Calculated properties

RuGa on top of GaN (0001) / r2SCAN with HSE06 band edges (remark: this method failed its lab check) / n-type SBH: 1.06 eV / p-type SBH: 2.09 eV
W (110) [Im-3m] deposited on MgAs4 (100) [P4_12_12] / r2SCAN+rVV10 with HSE06 band edges (remark: this method failed a lab check: a barrier's change between two metals on one substrate) / n-type SBH: 1.09 eV / p-type SBH: 0.31 eV
ZrGe (110) [Pnma] deposited on MgGeAs2 (110) [I-42d] / r2SCAN+rVV10 with HSE06 band edges (remark: this method failed a lab check: a barrier's change between two metals on one substrate) / n-type SBH: 0.76 eV / p-type SBH: 0.75 eV
Ta3S2 (010) [Aem2] deposited on HfPdSn (110) [F-43m] / r2SCAN+rVV10 with HSE06 band edges (remark: this method failed a lab check: a barrier's change between two metals on one substrate) / n-type SBH: 0.27 eV / p-type SBH: 0.31 eV
β-gallia-structured Ga2O3 (100) with a Pt (001) overlayer / r2SCAN+rVV10 with HSE06 band edges / n-type SBH: 1.15 eV; vs experiment: Pt on Ga2O3 (β): Schottky barrier for electrons 1.39 eV (single crystal, (100) face, 298 K, I-V thermionic emission)
Tl on top of GaSb (100) / r2SCAN with HSE06 band edges (remark: this method failed a lab check: a barrier's change between two contacts on one III–V crystal; this method failed a lab check: a barrier's change between two nitrides or other such compounds on Si or Ge) / n-type SBH: 0.51 eV / p-type SBH: 0.03 eV
TiAl3 (001) [I4/mmm] deposited on AlGaAs2 (100) [P-4m2] [zincblende (110)] / r2SCAN+rVV10 with HSE06 band edges (remark: this method failed a lab check: a barrier's change between two metals on one substrate) / n-type SBH: 0.89 eV / p-type SBH: 0.86 eV
Pd13Te3 (110) [Fd-3m] deposited on InGaSb2 (100) [P-4m2] [zincblende (110)] / r2SCAN+rVV10 with HSE06 band edges (remark: this method failed a lab check: a barrier's change between two metals on one substrate) / n-type SBH: -0.13 eV / p-type SBH: 0.25 eV